Simulation summary

bare (111)-oriented copper surface, ordered monolayer of the carboxylic acid C7H6O2 (R-COOH → RCOO* + ½ H2, R = phenyl), coverage 4.55 molecules nm⁻², 2 per surface cell by rev-vdW-DF2 (remark: this kind of calculation missed its lab check; such changes were mostly too negative) => change in work function on coating -1.36 eV
alpha-phase Al2O3 with a clean exposed (0001) plane, ordered monolayer of the thiol C11H24S (R-SH → RS* + H*, R = undecyl, H* on a surface anion), coverage 3.41 molecules nm⁻², 2 per surface cell by r2SCAN+rVV10 on rev-vdW-DF2 geometries (remark: this kind of calculation missed its lab check; such changes were mostly too negative) => change in work function on coating (the step in the vacuum level, with no band bending) 1.06 eV
bare monoclinic HfO2(-111), ordered monolayer of the alcohol C18H38O (R-OH → RO* + H*, R = octadecyl, H* on a surface anion), 4.58 molecules per nm², 2 per cell by r2SCAN+rVV10 on rev-vdW-DF2 geometries (remark: this kind of calculation missed its lab check; such changes were mostly too negative; protons moved, so the layer isn't quite the equation's product) => change in work function on coating (the step in the vacuum level, with no band bending) -1.80 eV